Calculated properties

- wurtzite GaN in P63mc, Be on Ga's site next to Be on Ga's site, charge -1, spin 1/2, about Cs symmetry, nucleus: Ga with 4 N at 1.95 Å, 5.13 Å from the atom with the most spin: HSE06 hybrid DFT quadrupole coupling eQVzz/h of ⁶⁹Ga -4.18 MHz, field-gradient asymmetry η 0.15, net spin on the atom (in its Voronoi cell) 0.002 electrons, net p spin on the atom (in its PAW sphere) 0.002 electrons, net d spin on the atom (in its PAW sphere) 0.001 electrons